| compound | space group | case | theory | remark | result |
|---|---|---|---|---|---|
| Ge2Si | P2/m, monoclinic | - | HSE12s | - | theoretical band gap 1.0 eV |
| Zr5AgSn3 | P63/mcm | - | r²SCAN | - | unit cell dimension a 8.733 angstrom; c-axis lattice parameter 5.926 angstrom |
| scandium titanium arsenide (ScTi7As8) | Cm, monoclinic | - | PET-MAD-S 1.6 (machine-learned potential) | - | heat of formation -1.1 eV/atom |
| Sr6Rh2Ag | P-31m | (10-10) surface, 12.7 Å film | r2SCAN+SOC | - | E_vac − EF 2.4 eV |
| In3Al3P5Sb | P3m1, trigonal | - | r²SCAN | - | unit cell dimension a 8.168 angstrom; c-axis lattice parameter 20.24 angstrom |
| intermetallic HfTiPt3Ni3 | Fmmm, orthorhombic | - | PBEsol | doubtful: the average over energy may be far from the value at the Fermi level itself, and can even change the other way | near-Fermi-level density of states (DOS, window half-width ≈ 0.4 eV) 0.511 states/eV per atom |
| tetragonal zircon BiVO4 | - | (100) surface plane, 3.7 Å film | LDA | doubtful: it includes the strain energy of another functional's geometry | surface energy 0.6 J/m² |
| intermetallic Rh3Sn | Pm-3m, cubic | (111) surface plane, 11.3 Å film | rev-vdW-DF2 | - | E_vac − EF 4.9 eV |
| gadolinium boride (GdB4) | P4/mbm, tetragonal | C incorporated on the B sublattice (site 3 of 3), 1 in 32 | r²SCAN | - | substitution energy 1.4 eV |
| intermetallic Fe3PtNi3 | I4mm, tetragonal | - | PBEsol | doubtful: it relaxed to a cell whose proportions differ from the given one's by over 8% | theoretical band gap 0.0 eV |
| magnesium iridium oxide (MgIrO4) | P21/c, monoclinic | neutral O interstitial, 24-atom cell | LDA | - | near-Fermi-level density of states (DOS, window half-width ≈ 0.4 eV) 0.620 states/eV per atom |
| Zn2SnSiAs4 | I-42m, tetragonal | (100) surface plane, 8.5 Å film | PBEsol | - | electron affinity χ 4.8 eV |
| barium indium germanide (BaIn4Ge2) | P42/mnm, tetragonal | As incorporated on the Ge sublattice, 1 in 8 | r²SCAN | - | unit cell dimension a 9.259 angstrom; c-axis lattice parameter 4.444 angstrom; doped-site bond distance d_avg, averaged over the 6 nearest neighbours 3.012 angstrom; relative variation of the volume per atom 0.289 % |
| indium gallium aluminum nitride (InGaAlN3) | P3m1, trigonal | neutral Al antisite on the Ga site, 24-atom cell | PBE0@PBE | - | theoretical max. energy gap near EF 2.686 eV; theoretical HOMO-LUMO gap 2.686 eV |
| NbO-type WN | - | neutral missing W atom, 48-atom cell, N-rich | r2SCAN+rVV10+SOC | - | defect formation energy 3.3 eV |
| intermetallic CuAl7 | Fm-3m, cubic | - | r2SCAN+SOC | doubtful: the k-mesh, or the interpolation on it, may be too coarse | near-Fermi-level density of states (DOS, window half-width ≈ 0.4 eV) 0.322 states/eV per atom |
| magnesium copper indium sulfide (Mg2CuInS4) | I-42m, tetragonal | (100) surface plane, 5.6 Å film | PBEsol | - | surface energy 1.0 J/m² |
| intermetallic HfZn2Ga2 | Cmcm, orthorhombic | (110) surface plane, 7.6 Å film | PBEsol | - | surface energy 1.6 J/m² |
| C14 TiZn2 | P63/mmc, hexagonal | (10-10) surface plane, 4.3 Å film | HSE06 | doubtful: it includes the strain energy of another functional's geometry | surface energy 1.6 J/m² |
| intermetallic Pd5Cd | P4/mmm, tetragonal | - | r²SCAN | - | theoretical band gap 0.0 eV |
| intermetallic ZrNi6Al | P4/mmm, tetragonal | neutral missing Zr atom, 32-atom cell | MS-PBEl | - | near-Fermi-level density of states (DOS, window half-width ≈ 0.4 eV) 0.600 states/eV per atom; spin polarization around the Fermi energy -47.69 %; net spin magnetization integrated over the cell 5.732 Bohr magnetons; largest local magnetic moment (spin contribution) 0.365 Bohr magnetons |
| In3Al3N4P2 | P1 | Ge substituting for P (next to 4 Al), 1 in 4 | r²SCAN | - | unit cell dimension a 3.430 angstrom; unit-cell edge length b 5.939 angstrom; c-axis lattice parameter 9.566 angstrom; doped-site bond distance d_avg, averaged over the 4 nearest neighbours 2.438 angstrom; relative variation of the volume per atom 0.886 % |
| Cd4HgSeTe4 | Cm, monoclinic | (010) surface plane, 9.1 Å film | PBEsol | - | ionization potential (IP) 5.3 eV |
| titanium chromium copper telluride (Ti3CrCuTe8) | R3m, rhombohedral | - | AM05 | - | near-Fermi-level density of states (DOS, window half-width ≈ 0.4 eV) 0.528 states/eV per atom; spin polarization around the Fermi energy 10.10 %; largest local magnetic moment (spin contribution) 3.012 Bohr magnetons |
| TaCrAlC | P63mc | (10-10) surface, 12.9 Å film | mBEEF | - | near-Fermi-level density of states (DOS, window half-width ≈ 0.2 eV) 0.434 states/eV per atom; spin polarization around the Fermi energy 15.29 %; largest local magnetic moment (spin contribution) 3.170 Bohr magnetons |
| silver gold germanide (AgAu2Ge) | Cmcm, orthorhombic | - | PBEsol | - | volume 17 Å^3/atom |
| indium aluminum selenide (InAl2Se3) | C2/m, monoclinic | - | PET-OMAD-S+D3(BJ) (machine-learned potential) | - | Voigt–Reuss–Hill shear modulus 16.06 GPa; Young's modulus (Voigt–Reuss–Hill average) 41.21 GPa; highest Γ-point phonon frequency of the simulation cell 426.6 cm-1; VRH Poisson's ratio 0.283 |
| Be2Zn3SSe4 | I-4m2 | As substituting for S, 1 in 5 | r2SCAN+D3(BJ)-ATM | doubtful: it includes the strain energy of another functional's geometry | substitution energy 2.8 eV |
| intermetallic RhCo3Pt | R3m, rhombohedral | - | r²SCAN | - | unit cell dimension a 2.630 angstrom; c-axis lattice parameter 31.62 angstrom; calculated density 12.48 g/cm³; average distance from each atom to its closest neighbor 2.520 angstrom; minimum distance between any two atoms 2.458 angstrom |
| Sc3ZrGe2C2 | P3m1 | Mg substituting for Sc (site 1 of 3), 1 in 12 | r²SCAN | - | unit cell dimension a 3.335 angstrom; c-axis lattice parameter 13.80 angstrom; doped-site bond distance d_avg, averaged over the 3 nearest neighbours 2.329 angstrom; relative variation of the volume per atom 0.011 % |
| intermetallic YPd5Ga | P4/mmm, tetragonal | neutral Ga interstitial, 28-atom cell | PBEsol | - | near-Fermi-level density of states (DOS, window half-width ≈ 0.4 eV) 0.240 states/eV per atom |
| TaW3S2Se6 | P-6m2, hexagonal | P incorporated on the Se sublattice (site 1 of 3), 1 in 18 | rVV10 | - | near-Fermi-level density of states (DOS, window half-width ≈ 0.4 eV) 0.189 states/eV per atom |